DFT results

## As3Ga4N (P-43m, #215)
r²SCAN results
cell volume per atom: 19.4 Å^3/atom

## AgNi3Pd5 (I4mm, #107)
r²SCAN results
cell volume per atom: 13.8 Å^3/atom

## Cu2OsZn3 (Cmmm, #65)
r²SCAN results
cell volume per atom: 12.8 Å^3/atom

## WNi3Cu2 (Amm2)
r²SCAN results
cell volume per atom: 11.6 Å^3/atom